Q: What does HSE06 hybrid DFT give for LaCo$_{2}$B$_{2}$ [No. 139] ((001) plane strained biaxially by -2%)?
A: The wavenumber of the lowest-lying optical phonon at the Brillouin zone centre (negative if imaginary) is 124.0 cm^-1.